Formula & Symmetry & System & Theory & Remark & Electron affinity (EA) [eV] \\
\hline
MgRuN2 & R3m & (11-20)-oriented surface, slab thickness = 8.2 Å & r²SCAN+rVV10 & - & 3.80 \\
WMoS2Se2 & Pm & sheet, layer number N = 1 & PBE & - & 3.87 \\
GeSnSTe & R3m & (11-20)-oriented surface, slab thickness = 8.3 Å & PBE & - & 3.91 \\
BiSbTe3 & R3m & sheet, thickness of 2 layers & LDA & doubtful & 4.63 \\